DFT results

CaPdP2O7 in #74
functional: r²SCAN
mean force-constant self-term for Ca: 102 N/m
mean force-constant self-term for Pd: 348 N/m
mean force-constant self-term for P: 990 N/m
mean force-constant self-term for O: 364 N/m

PbCu2(SeO3)2Br2 in Cmcm
functional: r²SCAN
remark: has imaginary modes
largest imaginary phonon frequency: -20 1/cm
ω_max: 803 1/cm